| formula | symmetry | system | theory | remark | isotropic ¹⁷⁷Hf hyperfine coupling a [MHz] | axial ¹⁷⁷Hf hyperfine coupling b (A∥ = a + 2b) [MHz] |
|---|---|---|---|---|---|---|
| o-hafnia | Pca2<sub>1</sub> | Sc<sub>Hf</sub>-N<sub>O</sub> pair, charge +1, spin 1/2, on the O site with 3 Hf at a mean 2.10 Å, about C1 symmetry, nucleus: Hf with 7 O at 2.09 to 2.29 Å, 3.08 Å from the atom with the most spin | HSE06 | the electron may be partly the host's own; the isotropic part lacks core polarization | 26.1 | 2.42 |